Q: What does r2SCAN+rVV10 give for Rb2AmBr6 (C2/m)?
A: The effective hole mass 5° away from the [101] direction is 0.95 m₀, the m* of holes at 29° from the c-axis is 2.9 m₀ and the b-axis hole mass mh,b is 5.4 m₀.

Q: What does r2SCAN+rVV10 give for Cs2CoVSe4 (Fddd)?
A: The n(Se 4p) per atom summed over filled states is 4.8 and the barycentre of the filled part of the Se 4p band referenced to the valence band edge Ev is -2.99 eV.

Q: What does hybrid DFT (HSE06) give for KY2AgS4 (Cmcm)?
A: The calculated direct band gap is 2.35 eV and the calculated Eg (with SOC) is 2.25 eV.

Task: estimate the DFT (r2SCAN) result for the 189Os Mössbauer spectrum of Ac3Os2O10 (C2/m).
Answer: Os IS (vs. 189Ir source) -0.73 mm/s

Q: What does r2SCAN+rVV10 give for TlLaS2 (R-3m)?
A: The shortest La–S bond length is 2.90 angstrom and the shortest Tl–S bond length is 3.26 angstrom.

Q: What does r2SCAN+rVV10 give for C11H11I2N5O4 (C2/c)?
A: The shortest C–H bond length is 1.09 angstrom, the shortest C–O bond length is 1.22 angstrom, the shortest C–N bond length is 1.33 angstrom and the shortest N–I bond length is 2.10 angstrom.

Task: estimate the DFT (r2SCAN) result for Sr4InP (P4/mmm).
Answer: absorptive part of the interband relative permittivity at 0.5 eV 4.5, absorptive part of the interband relative permittivity at 0.75 eV 7.4, absorptive part of the interband relative permittivity at 1 eV 7.9, absorptive part of the interband relative permittivity at 1.25 eV 8.0, absorptive part of the interband relative permittivity at 1.5 eV 8.7 and absorptive part of the interband relative permittivity at 2 eV 5.8

Q: What does r2SCAN+U shifted to the HSE06 gap give for ScWF6 (R-3)?
A: The direct absorption edge (α = 1 μm⁻¹) is 3.80 eV, the calculated absorption onset relative to the band gap is 0.00 eV, the direct absorption edge (α = 10 μm⁻¹) is 3.88 eV, the absorption coefficient at 589 nm from direct transitions is 0.00 per μm and the ideal PCE at 0.5 μm absorber thickness (direct transitions only) is 0.3 %.